First-principles data

geikielite (MgTiO3) (space group R-3), (10-14) surface, ending in O over 2 O, from the bulk band edges by HSE => electron affinity 3.10 eV
InGeTe<sub>3</sub> (space group R-3), point defect N<sub>Te</sub>, in the growth regime where the defect forms most readily by r2SCAN+rVV10 with HSE06 band edges (remark: further charges may be stable) => formation energy with Fermi level at valence band top (charge +1) 3.50 eV, formation energy with Fermi level at valence band top (charge -1) 3.69 eV
MgZn<sub>2</sub>N<sub>2</sub> (space group P-3m1), point defect N<sub>Zn</sub> by r2SCAN with HSE06 band edges (remark: further charges may be stable) => unpaired electrons (charge +3) 0.00, unpaired electrons (charge 0) 1, unpaired electrons (charge -1) 2
Y<sub>3</sub>Pt<sub>2</sub>Si<sub>2</sub> (space group Cmcm), (010) slab, terminated by 2 Y (out of Y<sub>2</sub>Pt), with Pt (out of Y<sub>2</sub>Pt) and 2 Si beneath by r²SCAN => work function 2.50 eV